FeSO3 [Pnma, no. 62] was studied in HSE06, where its highest Fe on-site moment magnitude within atom-centered spheres equals 3.49 Bohr magnetons.
Na4ScPu3S8 [R-3m, no. 166] was studied in r2SCAN, where its energy separation between the spin-up and spin-down valence band maxima equals 1.81 eV and its opposite-spin conduction band edge above the CBM equals 0.55 eV.